formula  symmetry  functional  calculated electronic band gap [eV]
Sb4Si3O12  I-43d  HSE06  5.38
B3AsP2  P3m1  HSE06  1.53
PtGe₂O₆  Pbcn  HSE06  3.22
Bi2WO6  Aea2  HSE06  3.55